DFT results

1. SO3 in P21/c, +1% biaxial strain in the (010) plane: r²SCAN+D3(BJ) lowest optical phonon at the zone centre (negative if imaginary) 44.85 cm⁻¹
2. Cl1 Sb1 Se1 in C2/m, monoclinic, +3% biaxial strain in the (100) plane: HSE06+D3 lowest optical phonon at the zone centre (negative if imaginary) -72.83 cm⁻¹
3. In1 Mg1 Pd1 Ru1 in F-43m, cubic, -0.8% biaxial strain in the (111) plane: HSE06 lowest optical phonon at the zone centre (negative if imaginary) 164.4 cm⁻¹
4. ScCuS2 in P3m1: SevenNet-0+D3(BJ) (machine-learned potential) lowest optical phonon at the zone centre (negative if imaginary) 105.0 cm⁻¹
5. Au1 Cu1 Y2 in Fm-3m, cubic, on the lattice of Y2CuGa: PBEsol lowest optical phonon at the zone centre (negative if imaginary) 61.64 cm⁻¹
6. SrCu in Cmcm: PBEsol lowest optical phonon at the zone centre (negative if imaginary) 97.98 cm⁻¹, electron-phonon coupling constant λ 0.203, electrons' mean free path at 300 K 13.46 nm
7. Ag2 Cr1 O2 in P-3m1, trigonal: MACE-MPA-0 (machine-learned potential) lowest optical phonon at the zone centre (negative if imaginary) 42.80 cm⁻¹
8. Al1 In2 Ti3 in P4/mmm, tetragonal: HSE06 lowest optical phonon at the zone centre (negative if imaginary) 82.79 cm⁻¹
9. Ca2 La4 N1 O1 Pb2 in I4/mmm, tetragonal, on the lattice of Ca2La4Sn2ON: PET-OMat-S (machine-learned potential) lowest optical phonon at the zone centre (negative if imaginary) 49.20 cm⁻¹
10. ordered Cs0.5Na0.5ZnP in P4mm, tetragonal: r2SCAN lowest optical phonon at the zone centre (negative if imaginary) 62.10 cm⁻¹
11. HfCrN in P4/nmm: PBEsol lowest optical phonon at the zone centre (negative if imaginary) 109.5 cm⁻¹
12. Ag1 Au3 in Pmm2, orthorhombic, at 3 GPa: r2SCAN lowest optical phonon at the zone centre (negative if imaginary) 47.64 cm⁻¹